RPBE on rescaled rev-vdW-DF2 geometries gives N in place of one Al atom 4.0 Å below the Al-terminated Al3Ti(110) surface (N relaxes off the site) (remark: the same calculation in rev-vdW-DF2 missed its lab check on pure metals) a substitution energy of N for Al (N referenced to gas-phase NH3 minus 3/2 H2, Al to solid Al) of 1.55 eV.

BEEF-vdW on rescaled rev-vdW-DF2 geometries predicts that S substituting for one Mo atom 2.3 Å beneath the stepped Mo(321) surface (remark: the same calculation in rev-vdW-DF2 missed its lab check on pure metals) has an incorporation energy of S in place of Mo (vs. gaseous H2S less H2 for S, crystalline Mo for the removed atom) of 1.16 eV and an energy of the impurity at this site relative to the same kind of site 4.0 Å deep (negative means more stable here) of -0.33 eV.

BEEF-vdW on rescaled rev-vdW-DF2 geometries gives Al in place of one Ti atom 4.2 Å below the Al-terminated γ-TiAl(110) surface (indices of the four-atom cell) (remark: the same calculation in rev-vdW-DF2 missed its lab check on pure metals) an E_f(Al_Ti) with respect to solid Al and Ti of 0.10 eV.

BEEF-vdW on rescaled rev-vdW-DF2 geometries predicts that the Pt_Ru defect 2.2 Å beneath the CsCl-type RuSi(110) surface with mixed Ru/Si termination (remark: the same calculation in rev-vdW-DF2 missed its lab check on pure metals) has an E_f(Pt_Ru) with respect to solid Pt and Ru of 0.47 eV and an energy of the impurity at this site relative to the same kind of site 4.2 Å deep (negative means more stable here) of -0.33 eV.